Simulation summary

compound	system	method	remark	result
amorphous InGaO_x (In/Ga = 3/1)	Ga atom (bonded to 4 O; 3.68 Å from the defect) at an O vacancy holding one H (charge -1; as H on metal; the missing O was bonded to 3 In and 1 Ga; nearest metals In at 2.1 Å, In at 2.2 Å, Ga at 2.5 Å, In at 2.7 Å and In at 3.6 Å)	LAK on r²SCAN geometries	such values missed their lab check; a learned potential made the glass; it may ionize in a larger cell; metals trap two of the electrons, and in HSE06 such forms are almost never as stable as charge +1	gallium-71 quadrupolar coupling C_Q 17.5 MHz
amorphous indium gallium zinc oxide with an atomic ratio of In:Ga:Zn = 1:4:1	Ga atom (neighbours O at 1.81, 1.85, 1.90 and 2.02 Å; nearest metal Ga at 3.15 Å; 1.64 Å from the defect) at an O vacancy (charge +2; the missing O was bonded to 3 Ga; nearest metals Ga at 1.6 Å, Ga at 2.3 Å, Ga at 3.0 Å, Ga at 3.2 Å and Ga at 3.3 Å)	DFT-r2SCAN	such values missed their lab check; a learned potential made the glass; includes a lasting rearrangement of the glass	gallium-71 quadrupolar coupling C_Q 25.3 MHz; asymmetry parameter of the nuclear quadrupole interaction 0.19
amorphous indium gallium zinc oxide with an atomic ratio of In:Ga:Zn = 1:3:6	Ga atom (bonded to 4 O; 3.04 Å from the defect) at an O vacancy holding one H (charge +1; as H on metal; the missing O was bonded to 1 Ga and 3 Zn; nearest metals Zn at 1.6 Å, Ga at 2.3 Å, Zn at 2.5 Å, Ga at 3.0 Å and Zn at 3.2 Å)	LAK on r²SCAN geometries	such values missed their lab check; a learned potential made the glass	gallium-71 quadrupolar coupling C_Q -15.2 MHz
amorphous GaZnO_x (Ga/Zn = 5/1)	Ga atom (bonded to 4 O; 2.52 Å from the defect) at interstitial H (charge -1; as a hydroxyl; nearest metals Ga at 2.4 Å, Ga at 2.5 Å, Ga at 2.5 Å, Ga at 2.7 Å and Ga at 2.9 Å)	LAK on r²SCAN geometries	such values missed their lab check; a learned potential made the glass; metals trap two of the electrons; includes a lasting rearrangement of the glass	gallium-71 quadrupolar coupling C_Q 22.4 MHz
amorphous GaZnO_x (Ga/Zn = 2/1)	Ga atom (bonded to 4 O at 1.82 to 1.90 Å), defect-free quenched configuration #5	HSE06 on r²SCAN geometries	such values missed their lab check; a learned potential made the glass	gallium-71 quadrupolar coupling C_Q 19.6 MHz
amorphous indium gallium zinc oxide with an atomic ratio of In:Ga:Zn = 3:2:1	Ga atom (neighbours O at 1.83, 1.91, 1.94 and 2.23 Å; H at 1.63 Å; nearest metal In at 2.84 Å; 1.63 Å from the defect) at an O vacancy holding one H (charge -1; as H on metal; the missing O was bonded to 2 In, 1 Ga and 1 Zn; nearest metals Ga at 1.9 Å, Zn at 2.1 Å, In at 2.2 Å, In at 2.4 Å and In at 3.6 Å)	HSE06 on r²SCAN geometries	such values missed their lab check; a learned potential made the glass; it may ionize in a larger cell; metals trap two of the electrons, and in HSE06 such forms are almost never as stable as charge +1	gallium-71 quadrupolar coupling C_Q -24.8 MHz; asymmetry parameter of the nuclear quadrupole interaction 0.63
Ga2O3 (amorphous)	Ga atom (bonded to 4 O at 1.85 to 1.90 Å), defect-free quenched configuration #8	HSE06 on r²SCAN geometries	such values missed their lab check; a learned potential made the glass	gallium-71 quadrupolar coupling C_Q -11.0 MHz
amorphous In-Ga oxide (In:Ga = 2:1)	Ga atom (bonded to 4 O at 1.81 to 1.88 Å), defect-free, quenched sample 7	DFT-r2SCAN	such values missed their lab check; a learned potential made the glass	gallium-71 quadrupolar coupling C_Q 13.9 MHz; asymmetry parameter of the nuclear quadrupole interaction 0.43